{"formula": "low-cristobalite SiO2(101) (single-silanol coverage: 4.9 nm⁻²)", "case": "band of the Si-O stretch of OH bonded to Si (mixed with the bend of OH bonded to Si; motion of the slab's own bonds; 5 modes per cell) at the reacting site before the step Hf-O-H* + AlMe3 → Hf-O-AlMe2* + CH4 (earlier: HfCl4 binds at O-H and loses Cl as HCl, then H2O replaces the grafted group's Cl with OH, releasing HCl (three times)), A_cell = 1.6 nm²", "xc": "PBEsol", "remark": "not checked against measurements", "IIR per cell (E ⊥ surface) [km/mol]": 200}
{"formula": "Si(100)-(2×1)-H phase with all dimers doubly occupied as H–Si–Si–H", "case": "band of the antisymmetric C-H stretch of CH3 bonded to N (the lower in wavenumber of 2 such; 2 modes per cell) at the reacting site after the step Si-H* + Mo(NtBu)2(NMe2)2 → Si-Mo(NtBu)2(NMe2)* + HNMe2, A_cell = 1.2 nm²", "xc": "PBEsol", "remark": "not checked against measurements; the product may have lower forms", "IIR per cell (E ⊥ surface) [km/mol]": 11}